Relaxed structures from a DFT study of an O vacancy near the interface of SiO2 on the polar faces of Al0.25Ga0.75N

They can include metastable forms and reference structures, such as a clean host or a free molecule. Learned potentials proposed many of the starting structures, and made any amorphous part.

A periodic cell (Al20Ga59H6N75O72Si33, charge +1, net moment 1 μB), relaxed in r2SCAN:
265
Lattice="11.4786 0 0 -0.4415 11.4701 0 0.8757 -0.6175 24.9292" pbc="T T T"
N 2.28 8.845 0.434
N 8.489 7.17 0.487
N 4.61 11.061 0.573
N 9.397 4.152 0.678
N 6.235 4.894 0.744
N 3.279 5.713 0.721
N 0.15 6.444 0.702
N 5.411 7.93 0.676
N 1.881 0.421 0.83
N 1.026 3.393 0.841
N 10.753 9.57 0.829
N 7.776 10.32 0.818
N 10.366 1.128 0.918
N 7.219 1.898 0.856
N 4.124 2.693 0.949
Ga 10.286 7.716 1.23
Ga 4.084 9.296 1.213
Ga 6.788 0.082 1.343
Ga 3.738 0.849 1.321
Ga 11.145 4.696 1.34
Ga 8.027 5.402 1.258
Ga 1.907 7.029 1.27
Ga 7.213 8.512 1.3
Al 1.043 10.075 1.288
Al 0.586 1.656 1.447
Ga 9.005 2.389 1.403
Ga 2.775 3.971 1.434
Al 5.009 6.171 1.376
Al 9.474 10.852 1.428
Ga 5.904 3.166 1.494
N 8.027 5.451 3.239
N 10.267 7.727 3.205
N 7.15 8.487 3.246
N 4.096 9.229 3.209
N 1.093 9.992 3.194
N 6.765 0.089 3.289
N 3.717 0.857 3.281
N 0.62 1.646 3.309
N 8.966 2.407 3.342
N 11.161 4.693 3.281
N 4.997 6.221 3.273
N 1.963 7.019 3.25
N 9.434 10.797 3.299
N 5.901 3.208 3.404
N 2.798 4 3.361
Ga 1.939 0.335 3.88
Ga 10.316 1.126 3.922
Ga 4.115 2.659 3.944
Ga 1.021 3.438 3.944
Ga 9.383 4.212 3.923
Al 6.31 4.978 3.918
Al 3.253 5.753 3.908
Ga 0.154 6.485 3.871
Ga 8.505 7.225 3.886
Al 5.415 7.99 3.86
Al 2.372 8.766 3.878
Ga 10.771 9.506 3.859
Ga 7.651 10.275 3.909
Ga 4.566 11.022 3.913
Ga 7.201 1.876 3.962
N 1.928 0.347 5.821
N 6.314 4.978 5.812
N 3.222 5.763 5.809
N 0.177 6.457 5.843
N 8.512 7.25 5.837
N 5.404 8.032 5.771
N 2.394 8.745 5.804
N 10.765 9.519 5.806
N 10.309 1.119 5.855
N 7.181 1.844 5.896
N 4.105 2.656 5.88
N 0.985 3.45 5.873
N 9.432 4.22 5.867
N 7.611 10.314 5.863
N 4.588 11.012 5.877
Al 11.173 4.703 6.449
Al 1.917 6.99 6.419
Ga 10.292 7.745 6.446
Al 4.131 9.259 6.446
Ga 1.047 10.036 6.449
Ga 9.418 10.789 6.436
Al 6.755 0.093 6.476
Ga 3.692 0.848 6.472
Ga 0.604 1.631 6.465
Ga 8.97 2.404 6.451
Ga 5.888 3.192 6.487
Ga 2.772 3.966 6.453
Ga 8.069 5.468 6.511
Ga 5.001 6.252 6.5
Ga 7.165 8.511 6.488
N 11.173 4.676 8.334
N 1.92 6.971 8.323
N 6.749 0.114 8.371
N 3.663 0.895 8.427
N 0.636 1.589 8.408
N 8.965 2.392 8.371
N 5.855 3.231 8.443
N 2.802 3.926 8.389
N 10.263 7.771 8.392
N 4.167 9.236 8.362
N 1.055 10.1 8.422
N 9.421 10.779 8.372
N 8.024 5.447 8.463
N 5.05 6.251 8.497
N 7.123 8.485 8.454
Al 4.107 2.683 8.942
Ga 0.108 6.471 8.937
Ga 2.374 8.765 8.916
Al 1.945 0.385 9.024
Ga 10.297 1.112 8.965
Ga 7.197 1.912 9.02
Ga 1.023 3.402 9.03
Ga 9.406 4.173 9.014
Ga 3.264 5.692 9.031
Ga 10.75 9.539 9.04
Ga 7.642 10.287 8.991
Ga 4.551 11.048 9.018
Al 6.311 4.955 9.131
Ga 8.503 7.242 9.095
Al 5.413 8.013 9.146
N 4.073 2.73 10.785
N 10.291 1.129 10.873
N 9.425 4.11 10.927
N 0.142 6.499 10.861
N 2.346 8.704 10.871
N 7.675 10.294 10.911
N 1.973 0.402 10.981
N 7.245 1.915 10.975
N 0.987 3.321 10.976
N 3.191 5.732 11.021
N 8.526 7.241 11.037
N 10.786 9.578 11.037
N 4.523 11.028 10.999
N 6.306 4.933 11.097
N 5.336 8.081 11.139
Al 1.861 6.963 11.194
Ga 1.121 10.064 11.446
Ga 6.776 0.114 11.517
Ga 3.793 0.995 11.492
Ga 11.19 4.681 11.511
Ga 9.411 10.841 11.511
Al 0.538 1.559 11.552
Al 9.008 2.377 11.551
Ga 5.81 3.082 11.576
Ga 2.739 3.9 11.658
Ga 8.152 5.409 11.661
Ga 10.314 7.742 11.731
Ga 7.211 8.538 11.672
Al 3.948 9.346 11.676
Ga 4.965 6.221 11.79
O 5.076 1.955 13.035
O 11.713 1 13.179
O 9.285 2.142 13.249
H 2.789 3.791 13.18
H 10.533 7.874 13.242
O 2.866 9.728 13.154
O 6.907 -0.12 13.29
O 11.393 5.14 13.254
O 8.693 5.254 13.38
O 7.555 8.894 13.443
O 4.961 6.04 13.621
O 9.092 11.045 13.695
Si 10.288 1.097 13.942
Si 7.525 10.393 14.01
Si 10.088 5.236 14.18
Si 5.211 2.228 14.642
O 3.22 7.644 14.705
Si 3.063 9.241 14.714
O 6.363 3.395 14.779
Si 4.143 6.334 14.973
O 4.453 9.923 15.127
O 3.731 2.639 15.164
O 10.17 4.007 15.226
O 10.1 6.553 15.168
O 3.047 5.172 15.313
O 10.605 1.45 15.49
O 5.623 0.974 15.578
O 7.01 10.482 15.555
O 1.16 3.204 15.705
Si 2.703 3.683 15.836
O 1.859 9.564 15.773
O 7.75 5.588 15.893
Si 5.474 10.893 15.897
Si 11.063 2.939 16.006
Si 7.117 4.072 16.055
O 5.084 6.597 16.311
Si 8.947 6.674 16.273
O 8.644 8.28 16.498
O 8.133 3.004 16.72
O 10.895 9.755 16.718
Si 0.964 9.466 17.124
O 5.93 4.272 17.154
O 2.991 3.672 17.424
Si 9.431 9.403 17.372
O 5.127 10.599 17.457
O 10.619 3.046 17.578
Si 5.602 5.782 17.641
O 9.46 6.202 17.739
O 8.519 10.717 17.71
O 1.087 8.067 17.967
Si 9.059 2.983 18.059
O 1.517 10.7 18.105
O 6.909 6.303 18.493
Si 3.108 4.649 18.681
O 4.36 5.668 18.668
O 1.781 5.558 18.823
O 8.834 1.62 18.879
Si 8.421 5.796 18.916
O 9.816 8.862 18.856
O 8.562 4.182 19.043
Si 5.079 10.836 19.029
Si 8.524 0.067 19.056
O 4.191 0.491 19.249
Si 1.355 7.065 19.247
Si 2.564 -0.198 19.46
O 6.943 -0.054 19.452
O 3.397 3.539 19.847
O 4.573 9.511 19.812
O 2.622 7.689 20.036
O 2.122 1.248 20.065
Si 3.566 2.007 20.202
O 11.564 6.848 20.242
Si 10.101 9.796 20.175
O 8.893 6.486 20.293
O 8.929 10.916 20.299
O 2.247 10.198 20.634
Si 3.325 8.957 20.725
Si 10.187 7.087 21.062
O 10.075 8.684 21.335
O 4.582 1.963 21.401
O 5.739 -0.29 22.109
O 3.645 8.589 22.253
Si 5.318 1.168 22.613
O 10.11 6.426 22.564
O 6.144 8.61 23.128
O 1.519 7.333 23.248
O 5.319 4.1 23.272
O 11.493 4.261 23.276
O 2.747 4.712 23.32
O 6.532 1.914 23.362
O 10.187 1.913 23.367
O 8.79 4.116 23.376
O 7.399 6.231 23.392
O 1.527 0.885 23.466
O 4.704 6.562 23.52
O 8.74 8.307 23.549
Ga 6.017 10.338 23.539
O 7.757 10.878 23.52
Si 2.676 8.385 23.568
O 2.058 9.905 23.59
O 10.336 10.344 23.588
O 4.084 0.784 23.658
Ga 7.031 3.728 23.738
Ga 1.182 5.576 23.684
Si 8.959 6.719 23.677
Si 10.212 3.457 23.792
Si 6.153 7.218 23.831
Ga 11.266 0.59 23.876
Si 4.197 5.05 23.854
Si 2.721 -0.018 24.004
Si 8.866 9.84 23.974
H 1.93 2.774 24.745
H 11.566 9.041 24.737
H 8.055 1.262 24.759
H 5.064 2.133 24.866

A periodic cell (Al20Ga59H6N75O72Si33), relaxed in r2SCAN:
265
Lattice="11.4786 0 0 -0.4415 11.4701 0 0.8757 -0.6175 24.9292" pbc="T T T"
N 2.275 8.866 0.425
N 8.483 7.186 0.471
N 4.598 11.09 0.553
N 9.392 4.171 0.673
N 6.225 4.914 0.734
N 3.269 5.733 0.719
N 0.142 6.459 0.694
N 5.405 7.949 0.671
N 1.882 0.45 0.808
N 7.214 1.919 0.844
N 1.022 3.414 0.836
N 10.752 9.585 0.823
N 7.762 10.34 0.815
N 10.365 1.151 0.902
N 4.122 2.711 0.935
Ga 8.021 5.424 1.243
Ga 10.278 7.732 1.215
Ga 4.079 9.321 1.192
Ga 6.778 0.099 1.324
Ga 3.734 0.867 1.312
Ga 11.14 4.715 1.332
Ga 1.896 7.054 1.259
Ga 7.21 8.529 1.281
Al 1.043 10.098 1.269
Al 0.581 1.674 1.433
Ga 9.004 2.405 1.388
Ga 2.772 3.987 1.426
Al 5.002 6.193 1.367
Al 9.468 10.872 1.397
Ga 5.901 3.186 1.481
N 8.025 5.462 3.232
N 1.962 7.032 3.245
N 10.266 7.738 3.196
N 7.151 8.498 3.237
N 4.097 9.243 3.2
N 1.095 10.009 3.18
N 6.763 0.103 3.279
N 3.716 0.871 3.274
N 0.621 1.658 3.298
N 8.966 2.418 3.333
N 11.161 4.704 3.277
N 4.996 6.233 3.266
N 9.434 10.811 3.28
N 5.901 3.22 3.394
N 2.799 4.011 3.354
Al 5.416 8.004 3.85
Ga 10.771 9.52 3.842
Ga 1.94 0.347 3.872
Ga 10.316 1.136 3.91
Ga 4.117 2.671 3.939
Ga 1.022 3.448 3.938
Ga 9.382 4.222 3.915
Al 6.311 4.99 3.91
Al 3.253 5.765 3.9
Ga 0.153 6.498 3.864
Ga 8.506 7.237 3.878
Al 2.374 8.78 3.867
Ga 7.653 10.288 3.893
Ga 4.567 11.034 3.905
Ga 7.201 1.887 3.953
N 1.934 0.353 5.815
N 10.316 1.125 5.847
N 6.319 4.982 5.808
N 3.228 5.767 5.803
N 0.181 6.462 5.838
N 8.519 7.255 5.834
N 5.409 8.037 5.765
N 2.399 8.751 5.796
N 10.772 9.524 5.793
N 7.185 1.85 5.89
N 4.111 2.661 5.876
N 0.992 3.454 5.87
N 9.437 4.223 5.863
N 7.618 10.321 5.856
N 4.593 11.02 5.872
Ga 8.976 2.406 6.448
Al 11.179 4.707 6.445
Al 1.923 6.994 6.411
Ga 10.3 7.754 6.445
Al 4.137 9.265 6.441
Ga 1.052 10.043 6.445
Ga 9.428 10.792 6.431
Al 6.761 0.099 6.472
Ga 3.697 0.853 6.473
Ga 0.611 1.633 6.467
Ga 5.893 3.197 6.488
Ga 2.779 3.968 6.453
Ga 8.074 5.471 6.508
Ga 5.007 6.257 6.496
Ga 7.172 8.516 6.482
N 11.184 4.673 8.33
N 1.93 6.965 8.313
N 6.759 0.115 8.37
N 3.673 0.894 8.429
N 0.651 1.584 8.411
N 8.975 2.387 8.37
N 5.863 3.231 8.446
N 2.815 3.922 8.391
N 10.278 7.774 8.393
N 7.135 8.482 8.45
N 4.179 9.236 8.356
N 1.068 10.101 8.412
N 9.442 10.775 8.367
N 8.031 5.443 8.463
N 5.06 6.248 8.495
Ga 0.119 6.468 8.937
Ga 2.381 8.762 8.908
Al 1.961 0.376 9.042
Ga 10.31 1.107 8.971
Ga 7.206 1.914 9.027
Al 4.118 2.679 8.957
Ga 1.034 3.399 9.034
Ga 9.417 4.168 9.013
Ga 3.273 5.689 9.032
Ga 7.662 10.287 8.982
Ga 4.56 11.048 9.022
Al 6.319 4.952 9.142
Ga 8.518 7.237 9.092
Al 5.423 8.009 9.143
Ga 10.775 9.541 9.06
N 4.09 2.722 10.801
N 2.365 8.687 10.845
N 10.308 1.12 10.877
N 9.438 4.099 10.922
N 0.157 6.488 10.862
N 7.703 10.287 10.894
N 1.998 0.389 10.996
N 7.254 1.914 10.985
N 1.003 3.315 10.979
N 3.202 5.721 11.021
N 8.545 7.226 11.033
N 4.537 11.02 11.007
N 6.313 4.925 11.115
N 5.348 8.07 11.14
N 10.826 9.575 11.059
Al 1.876 6.954 11.19
Ga 6.8 0.1 11.503
Ga 3.813 0.993 11.541
Ga 11.2 4.672 11.519
Ga 1.176 10.049 11.535
Ga 9.438 10.832 11.535
Al 0.56 1.548 11.555
Al 9.027 2.369 11.562
Ga 5.816 3.068 11.61
Ga 7.229 8.53 11.65
Ga 2.75 3.893 11.673
Ga 8.168 5.397 11.671
Ga 10.333 7.738 11.739
Al 3.954 9.333 11.658
Ga 4.969 6.209 11.814
O 5.021 1.914 13.077
O 2.754 9.718 13.104
O 11.749 1.004 13.186
H 2.804 3.793 13.198
O 6.971 -0.097 13.27
O 9.321 2.138 13.254
O 11.39 5.12 13.261
H 10.546 7.847 13.252
O 8.698 5.188 13.385
O 7.603 8.892 13.402
O 4.908 6.011 13.644
O 9.138 11.039 13.668
Si 10.325 1.096 13.954
Si 7.567 10.386 13.985
Si 10.09 5.198 14.203
Si 5.189 2.162 14.703
O 3.157 7.624 14.665
Si 3.014 9.232 14.681
O 6.337 3.338 14.797
Si 4.092 6.327 15.001
O 4.456 9.894 14.952
O 10.081 6.522 15.167
O 3.733 2.606 15.277
O 10.204 3.978 15.252
O 3.045 5.137 15.412
O 10.63 1.432 15.502
O 7.026 10.429 15.505
O 5.602 0.876 15.601
O 1.852 9.604 15.739
O 1.171 3.179 15.848
O 7.714 5.594 15.867
Si 5.477 10.773 15.855
Si 2.717 3.65 15.975
Si 11.057 2.91 16.077
Si 7.077 4.082 16.055
O 5.029 6.642 16.328
Si 8.931 6.668 16.281
O 8.67 8.267 16.504
O 8.095 3.03 16.726
O 10.889 9.789 16.669
O 5.863 4.306 17.121
Si 0.951 9.565 17.114
Si 9.461 9.394 17.411
O 5.184 10.268 17.354
O 10.553 3 17.625
O 3.005 3.661 17.58
Si 5.561 5.81 17.647
O 9.427 6.14 17.732
O 8.546 10.723 17.655
O 1.094 8.163 17.941
O 1.563 10.785 18.032
Si 8.981 2.946 18.094
O 6.879 6.298 18.483
Si 3.006 4.791 18.722
O 1.691 5.694 18.667
O 4.334 5.698 18.703
O 8.695 1.584 18.871
Si 8.389 5.783 18.925
O 9.848 8.869 18.87
Si 5.097 10.607 18.927
Si 8.526 -0.014 19.049
O 4.294 0.211 19.062
O 8.499 4.164 19.07
Si 1.262 7.169 19.222
Si 2.722 -0.189 19.38
O 6.939 -0.241 19.358
O 4.647 9.287 19.787
O 2.24 1.304 19.956
O 3.067 3.875 20.108
O 2.534 7.679 20.083
O 11.488 6.867 20.201
Si 10.353 9.954 20.162
O 8.836 6.489 20.293
O 8.943 10.898 20.274
Si 3.308 2.365 20.436
O 2.362 10.24 20.605
Si 3.338 8.932 20.696
Si 10.115 7.199 21.014
O 10.011 8.757 21.316
O 4.531 2.063 21.356
O 5.71 -0.238 22.073
O 3.636 8.578 22.248
O 10.085 6.471 22.528
Si 5.293 1.22 22.563
O 6.112 8.641 23.136
O 6.515 1.959 23.306
O 5.29 4.115 23.267
O 11.487 4.272 23.268
O 2.728 4.733 23.318
O 1.493 7.364 23.268
O 1.516 0.921 23.449
O 10.17 1.93 23.37
O 8.782 4.139 23.376
O 7.379 6.24 23.385
O 8.188 -0.56 23.524
O 4.698 6.578 23.523
Si 2.664 8.41 23.545
Ga 6.006 10.38 23.488
O 4.054 0.854 23.609
Si 8.95 6.736 23.644
O 8.682 8.32 23.57
O 2.062 9.936 23.581
O 10.334 10.342 23.638
Ga 7.017 3.767 23.715
Ga 1.155 5.609 23.664
Ga 11.254 0.597 23.838
Si 10.203 3.475 23.784
Si 6.146 7.243 23.823
Si 4.179 5.075 23.854
Si 2.715 0.015 23.977
Si 8.848 9.854 23.958
H 8.058 1.28 24.747
H 1.922 2.795 24.74
H 11.564 9.05 24.73
H 5.058 2.146 24.851

A periodic cell (Al20Ga59H6N75O72Si33), relaxed in r2SCAN:
265
Lattice="11.4786 0 0 -0.4415 11.4701 0 0.8757 -0.6175 24.9292" pbc="T T T"
N 2.282 8.837 0.444
N 8.49 7.2 0.456
N 4.614 11.065 0.585
N 9.387 4.166 0.674
N 6.229 4.902 0.735
N 3.282 5.719 0.722
N 0.146 6.446 0.708
N 5.416 7.936 0.681
N 10.746 9.573 0.837
N 7.773 10.331 0.81
N 1.853 0.406 0.882
N 10.36 1.146 0.932
N 7.212 1.91 0.86
N 1.022 3.396 0.851
N 4.124 2.71 0.966
Ga 8.019 5.427 1.232
Ga 10.282 7.721 1.222
Ga 4.083 9.301 1.209
Ga 6.782 0.088 1.342
Ga 3.731 0.855 1.298
Ga 11.139 4.702 1.337
Ga 1.907 7.033 1.267
Ga 7.212 8.524 1.291
Al 1.04 10.061 1.295
Ga 8.996 2.405 1.402
Ga 2.772 3.982 1.435
Al 5.008 6.18 1.372
Al 9.471 10.862 1.422
Al 0.58 1.661 1.467
Ga 5.903 3.181 1.5
N 8.024 5.465 3.227
N 10.264 7.734 3.205
N 7.15 8.497 3.243
N 4.095 9.235 3.215
N 1.091 9.99 3.207
N 6.765 0.099 3.292
N 3.715 0.865 3.28
N 0.616 1.656 3.327
N 8.962 2.419 3.345
N 11.158 4.7 3.283
N 4.996 6.229 3.274
N 1.963 7.023 3.255
N 9.432 10.805 3.298
N 5.901 3.219 3.411
N 2.796 4.01 3.366
Ga 1.941 0.338 3.877
Ga 10.311 1.136 3.922
Ga 4.112 2.665 3.941
Ga 1.019 3.449 3.949
Ga 9.379 4.225 3.918
Al 6.311 4.99 3.916
Al 3.253 5.761 3.91
Ga 0.154 6.494 3.869
Ga 8.504 7.235 3.883
Al 5.415 8 3.859
Al 2.374 8.769 3.883
Ga 10.769 9.513 3.86
Ga 7.65 10.284 3.907
Ga 4.563 11.031 3.909
Ga 7.199 1.884 3.963
N 1.929 0.353 5.824
N 6.316 4.989 5.813
N 3.224 5.774 5.813
N 0.18 6.467 5.846
N 8.512 7.26 5.838
N 5.405 8.041 5.774
N 2.396 8.753 5.812
N 10.765 9.528 5.811
N 10.308 1.129 5.856
N 7.181 1.853 5.898
N 4.106 2.666 5.882
N 0.986 3.462 5.88
N 9.432 4.232 5.867
N 7.611 10.322 5.864
N 4.589 11.02 5.879
Al 1.92 7 6.425
Ga 10.293 7.754 6.449
Ga 9.417 10.798 6.436
Al 6.755 0.101 6.476
Ga 3.694 0.857 6.471
Ga 0.605 1.639 6.464
Ga 8.97 2.414 6.451
Ga 5.889 3.202 6.487
Ga 2.774 3.976 6.457
Al 11.173 4.715 6.45
Ga 8.069 5.479 6.513
Ga 5.003 6.262 6.505
Ga 7.166 8.519 6.492
Al 4.133 9.268 6.452
Ga 1.049 10.044 6.455
N 11.176 4.691 8.335
N 1.925 6.983 8.331
N 6.751 0.122 8.371
N 3.667 0.905 8.425
N 0.64 1.6 8.409
N 8.969 2.403 8.37
N 5.859 3.242 8.443
N 2.806 3.94 8.395
N 10.265 7.779 8.396
N 4.171 9.243 8.37
N 1.058 10.11 8.433
N 9.421 10.791 8.37
N 8.025 5.457 8.467
N 5.053 6.26 8.503
N 7.126 8.493 8.459
Al 4.111 2.693 8.944
Ga 0.115 6.484 8.946
Ga 2.38 8.775 8.935
Al 1.953 0.4 9.027
Ga 10.3 1.121 8.968
Ga 7.201 1.921 9.02
Ga 1.024 3.415 9.031
Ga 9.41 4.183 9.015
Ga 3.268 5.705 9.047
Ga 10.745 9.549 9.04
Ga 7.645 10.296 8.995
Ga 4.554 11.058 9.026
Al 6.313 4.964 9.139
Ga 8.505 7.25 9.104
Al 5.417 8.02 9.162
N 4.079 2.739 10.783
N 10.296 1.138 10.873
N 9.431 4.12 10.925
N 0.152 6.513 10.868
N 2.352 8.723 10.899
N 7.68 10.3 10.91
N 1.982 0.42 10.984
N 7.253 1.924 10.972
N 0.989 3.336 10.975
N 3.198 5.747 11.039
N 8.532 7.247 11.046
N 10.778 9.589 11.033
N 4.53 11.036 10.999
N 6.311 4.94 11.104
Al 1.868 6.977 11.226
N 5.345 8.083 11.153
Ga 1.107 10.083 11.415
Ga 6.782 0.122 11.518
Ga 3.813 1.008 11.518
Ga 11.192 4.695 11.519
Ga 9.409 10.855 11.533
Al 0.543 1.574 11.553
Al 9.015 2.388 11.552
Ga 5.818 3.089 11.579
Ga 2.744 3.906 11.659
Ga 8.157 5.413 11.672
Ga 10.319 7.753 11.741
Ga 7.218 8.548 11.685
Al 3.968 9.357 11.713
Ga 4.977 6.224 11.832
O 5.09 1.94 13.015
O 11.721 1.018 13.178
O 9.294 2.155 13.247
H 2.792 3.779 13.176
H 10.541 7.892 13.25
O 2.986 9.713 13.211
O 6.916 -0.122 13.284
O 11.386 5.163 13.258
O 8.694 5.222 13.384
O 7.572 8.904 13.452
O 5.005 6.009 13.66
O 9.103 11.058 13.664
Si 10.296 1.109 13.942
Si 7.533 10.404 14.022
Si 10.085 5.235 14.197
Si 5.219 2.201 14.637
O 3.274 7.608 14.724
O 6.375 3.366 14.778
Si 3.146 9.208 14.772
Si 4.153 6.278 15.011
O 3.724 2.607 15.106
O 10.201 4.011 15.243
O 3.023 5.127 15.246
O 10.063 6.56 15.166
O 4.538 9.853 15.231
O 5.627 0.943 15.548
O 10.598 1.445 15.491
O 7.059 10.518 15.568
O 1.167 3.167 15.711
Si 2.713 3.647 15.819
O 1.923 9.521 15.797
O 7.73 5.573 15.888
Si 11.072 2.925 16.028
Si 5.517 10.892 15.974
Si 7.127 4.046 16.06
Si 8.926 6.647 16.297
O 5.026 6.481 16.406
O 8.616 8.235 16.595
O 10.917 9.572 16.562
O 8.179 3.015 16.722
Si 0.965 9.311 17.102
O 5.957 4.189 17.173
O 3.063 3.648 17.374
Si 9.508 9.361 17.37
O 5.221 10.681 17.53
O 10.632 3.013 17.598
Si 5.588 5.663 17.728
O 9.469 6.13 17.733
O 8.629 10.692 17.71
O 1.111 7.848 17.849
Si 9.068 2.96 18.086
O 1.364 10.449 18.208
O 6.917 6.221 18.532
Si 3.124 4.461 18.747
O 4.412 5.454 18.81
O 10.055 8.942 18.846
O 8.792 1.586 18.86
O 1.83 5.429 18.872
Si 8.45 5.771 18.945
Si 8.608 0.007 19.077
O 8.611 4.157 19.101
Si 5.106 10.964 19.114
Si 1.425 6.961 19.201
O 4.594 0.808 19.301
O 7.093 -0.276 19.549
O 3.245 3.261 19.809
O 4.473 9.645 19.843
Si 1.097 10.875 19.775
O 2.692 7.655 19.939
O 2.057 0.942 20.012
Si 3.51 1.703 20.146
Si 10.379 9.915 20.139
O 11.632 6.803 20.22
O 9.611 -0.481 20.267
O 8.95 6.573 20.257
Si 3.266 8.968 20.693
O 2.042 10.022 20.779
Si 10.27 7.16 21.017
O 10.304 8.765 21.288
O 4.196 1.863 21.604
O 5.717 -0.261 22.101
O 3.624 8.565 22.232
O 10.122 6.484 22.526
Si 5.2 1.158 22.63
O 5.331 4.166 23.233
O 6.142 8.645 23.159
O 11.466 4.287 23.274
O 2.741 4.724 23.34
O 1.501 7.331 23.264
O 6.428 1.928 23.363
O 10.199 1.923 23.368
O 8.763 4.094 23.36
O 7.413 6.276 23.378
O 8.192 -0.545 23.533
O 1.555 0.882 23.496
O 4.696 6.595 23.542
Si 2.677 8.372 23.548
O 8.755 8.364 23.489
Ga 6.007 10.382 23.523
Si 8.971 6.779 23.633
O 2.028 9.874 23.646
O 10.341 10.38 23.608
Ga 7.007 3.71 23.718
Ga 1.171 5.581 23.679
O 4.138 0.647 23.819
Si 10.195 3.468 23.784
Si 4.196 5.073 23.848
Si 6.155 7.239 23.831
Ga 11.286 0.616 23.889
Si 8.863 9.881 23.963
Si 2.71 -0.057 24.056
H 11.575 9.042 24.744
H 8.05 1.266 24.763
H 1.931 2.766 24.754
H 5.088 2.144 24.883
